{"compound": "aluminum hafnium zirconium carbide (Al4HfZrC5)", "space_group": "#160", "method": "DFT (PBEsol)", "density of states within about 0.4 eV of the Fermi level [states/eV per atom]": 0.168}
{"compound": "niobium titanium oxide (NbTi3O8)", "space_group": "#12", "system": "(100)-plane biaxial strain: -2.4%", "method": "BLYP", "remark": "doubtful: the average over energy may be far from the value at the Fermi level itself, and can even change the other way", "density of states within about 0.4 eV of the Fermi level [states/eV per atom]": 0.338}